La4HfN5 (C2/m); r2SCAN meta-GGA; volumetric mass density 7.92 g/cm^3; energy above the lowest-energy combination of other phases 33 meV per atom; cohesive energy E_c 6.20 eV per atom; DOS(E_F) 0.18 per eV per atom
Ga3AlO6 (R-3); r2SCAN meta-GGA; volumetric mass density 5.90 g/cm^3; energy above the lowest-energy combination of other phases 21 meV per atom; cohesive energy E_c 5.29 eV per atom